DFT results

compound; system; theory; remark; reverse activation energy [eV]
ordinary O atom close to the interface between HfO2 and the underlying Si(001); 0.0 Å into the Si from interface 1, the upper (001) face of Si against HfO2, total charge +1, reaction: H in a bond of the channel → H on the interface's O; HISS; "one path at one site in one model; an end point may not be fully relaxed; the products have a lower arrangement; not checked against measurements"; 0.92